Simulation summary

1H-AlCaSi, (11-20) face, film 4.2 angstroms in thickness by DFT (PBEsol) -> mean NN distance 2.633 angstrom, film thickness (nucleus to nucleus) 2.480 angstrom, shortest interatomic distance d_min 2.402 angstrom
Al2NiTa in I-4m2, tetragonal, (100) face, film 7.6 angstroms in thickness by DFT (PBE) -> mean NN distance 2.536 angstrom, film thickness (nucleus to nucleus) 6.153 angstrom, shortest interatomic distance d_min 2.439 angstrom
ZrHfC2 in R-3m, rhombohedral, (11-20) face, film 6.6 angstroms in thickness by DFT (PBE) -> mean NN distance 2.172 angstrom, film thickness (nucleus to nucleus) 4.726 angstrom, shortest interatomic distance d_min 2.156 angstrom
VLiCs2S4 in Fddd, orthorhombic, (100) face, film 7.3 angstroms in thickness by DFT (PBEsol) -> mean NN distance 2.466 angstrom, film thickness (nucleus to nucleus) 6.649 angstrom, shortest interatomic distance d_min 2.081 angstrom
ScNbSi2 in Pmc21, (010) surface, 15.6 Å film by DFT (PBE) -> mean NN distance 2.535 angstrom, film thickness (nucleus to nucleus) 14.59 angstrom, shortest interatomic distance d_min 2.388 angstrom
HfTi2C3 in P-3m1, (10-10) surface, 8.2 Å film by DFT (PBE) -> mean NN distance 2.083 angstrom, film thickness (nucleus to nucleus) 6.961 angstrom, shortest interatomic distance d_min 1.990 angstrom
InGaO3 in R-3, (0001) surface, 19.1 Å film by DFT (PBE) -> mean NN distance 2.012 angstrom, film thickness (nucleus to nucleus) 17.00 angstrom, shortest interatomic distance d_min 1.942 angstrom
hcp cobalt in P63/mmc, hexagonal, (0001) face, film 6.0 angstroms in thickness by DFT (PBE) -> mean NN distance 2.453 angstrom, film thickness (nucleus to nucleus) 3.970 angstrom, shortest interatomic distance d_min 2.453 angstrom
Si2GeN4 in P21/m, monoclinic, (010) face, film 4.5 angstroms in thickness by DFT (PBE) -> mean NN distance 1.716 angstrom, film thickness (nucleus to nucleus) 3.678 angstrom, shortest interatomic distance d_min 1.626 angstrom
orthorhombic platinum silicide in Pnma, orthorhombic, (100) face, film 5.6 angstroms in thickness by DFT (PBEsol) -> mean NN distance 2.377 angstrom, film thickness (nucleus to nucleus) 4.542 angstrom, shortest interatomic distance d_min 2.363 angstrom
HfZrO4 in P21/m, (001) surface, 7.1 Å film by DFT (PBEsol) (remark: doubtful: the cells may differ in a second way, such as a distortion that only some of them made, so their differences needn't come from the stated change) -> mean NN distance 2.004 angstrom, film thickness (nucleus to nucleus) 5.669 angstrom, shortest interatomic distance d_min 1.978 angstrom
PdMg, (110) film, thickness ≈ 9 Å, Al substituted for the outermost Mg by DFT (PBE) -> mean NN distance 2.652 angstrom, z_max − z_min of the atomic positions 6.571 angstrom, minimum distance d_min from a substitution site to any atom in the rest of the slab 2.617 angstrom